Calculated properties

HSE06 run on Pd3SeS5 [P2_1, no. 4] finished: computed least direct gap = 1.79 eV
HSE06 run on rock-salt rubidium bromide [Fm-3m, no. 225] finished: computed least direct gap = 5.44 eV; vs experimental value: band gap = 7.4 eV (rocksalt)
HSE06 run on IrSeI [Pnma, no. 62] finished: computed least direct gap = 1.57 eV
HSE06 run on Pb2(SeO4)F2 [C2/c, no. 15] finished: computed least direct gap = 4.87 eV
HSE06+D3 run on selenium oxybromide (SeOBr2) [P-1, no. 2] finished: computed least direct gap = 3.39 eV, density = 3.86 g/cm³; vs experimental value: SeOBr2 (phase not stated): density = 3.38 g/cm³ (298 K)
HSE06 run on BaFeON [I212121] finished: computed least direct gap = 3.14 eV
r2SCAN+rVV10 run on BeBrF [Pnma, no. 62] finished: computed least direct gap = 6.52 eV
r2SCAN run on cubic K2PtBr6 [Fm-3m] finished: computed least direct gap = 1.36 eV